{"formula": "VW₅Mo₄", "sg": "P4/mmm, no. 123", "xc": "r2SCAN", "elastic constant (C11) [GPa]": 515, "elastic constant (C12) [GPa]": 177, "elastic constant (C13) [GPa]": 178, "elastic constant (C33) [GPa]": 517, "elastic constant (C44) [GPa]": 113, "elastic constant (C66) [GPa]": 119}
{"formula": "Ca₂CuO₃", "sg": "Immm, no. 71", "xc": "r2SCAN", "elastic constant (C11) [GPa]": 192, "elastic constant (C12) [GPa]": 38.9, "elastic constant (C13) [GPa]": 49.7, "elastic constant (C22) [GPa]": 282, "elastic constant (C23) [GPa]": 123, "elastic constant (C33) [GPa]": 275}